[RPBE] RuSi (space group Pm-3m), in tension along [221], other stresses relaxed (remark: not checked against measurements; in r2SCAN an instability sets in before the peak): engineering strain corresponding to the ideal tensile strength = 25 %
[r²SCAN] zinc-blende aluminium arsenide (space group F-43m), Te_As–Si_Al complex, charge 0, C3v symmetry, local vibrational mode: the highest of 3, 2-fold degenerate, in a phonon gap: fraction of the mode's kinetic energy localized on the defect's Si atom = 0.26, fraction of the mode's kinetic energy on an Al atom 2.93 Å from the defect's Si (larger fraction of 2 such atoms) = 0.11, normalized kinetic energy distribution (KED) weight in the mode for a neighboring Al atom 2.94 Å away from the defect's Si = 0.10, fractional contribution to the mode's kinetic energy from the smaller contributor of 2 aluminum atoms 2.93 Å from the defect's silicon = 0.10